## Ta$_{7}$Mo (P4/mmm)
PET-OMat-S (machine-learned potential) results
bulk modulus K: 190 GPa

## Ti$_{2}$Rh$_{2}$CoNi$_{3}$ (Fmmm)
MACE-MPA-0 (machine-learned potential) results
bulk modulus K: 202 GPa

## MoFeIr$_{2}$ (I-4m2)
PET-OMat-S (machine-learned potential) results
bulk modulus K: 211 GPa

## Ti$_{3}$Fe$_{6}$In$_{2}$Ga (Immm)
PBEsol results
bulk modulus K: 193 GPa

## CoNi3Fe2 (P2/m)
PBEsol results
bulk modulus K: 222 GPa

## LuTiAl$_{6}$ (P-6m2)
PET-OMat-S (machine-learned potential) results
bulk modulus K: 83 GPa

## TiCu$_{2}$Pt (P4mm)
PBEsol results
bulk modulus K: 181 GPa

## PtAgZn$_{2}$ (Fm-3m)
HSE06 results
bulk modulus K: 136 GPa